Within PBE0-D3(BJ)//ωB97X-D3(BJ), the gas-phase dissociation Al(OMe) → Al + OCH3 (remark: not checked against measurements) is found to have a bond cleavage energy at 0 K of 4.79 eV.

Within B3LYP-D4/C-PCM, the first intermediate in the aqueous cleavage of the Ge-Ge bond of Ge(OH)3-GeH3 (a cluster model of germanium) by HF (3 further explicit waters, etchant at 1 mol/L, associative path; at this point: adduct) is found to have a distance between the central Ge and the leaving Ge of 2.437 Å, a Ge–F distance to the incoming group of 1.964 Å and an entering group–reaction centre–leaving group bond angle of 89 deg.

The reaction Si-O + H2O → Si-OH + H-O of one molecule with one Si-O bond in amorphous phase of Si₄O₅N₂ (at one 1.62 Å bond picked as typical, with the attacked Si bonded to 3 O and 1 N, and the leaving O to 2 Si at an angle of 124° to the bond) was studied in r²SCAN on r²SCAN+rVV10 geometries (remark: barely checked against measurements; a learned potential made the glass; probably about 0.2 eV too low, to judge by coupled cluster on molecules; the attacked bond doesn't fully break; a higher saddle may lie on the way), where its ETS (vs. free gas + empty glass) equals 1.54 eV and its activation barrier ΔE‡ referenced to the molecule's most stable precursor state at the bond equals 1.88 eV.

Within r²SCAN on HSE06 geometries, a pair made of a N monovacancy and O substituting for N in wurtzite aluminium nitride (P6₃mc) (charge -1, spin 1/2, about Cs symmetry, nucleus: Al with 3 N at 1.92 to 1.93 Å and 1 Al at 2.61 Å, 2.61 Å from the atom with the most spin) (remark: the isotropic part lacks core polarization) is found to have an a_iso(²⁷Al) of -55.6 MHz and a b(²⁷Al) = (A∥ − A_iso)/2 of 2.44 MHz.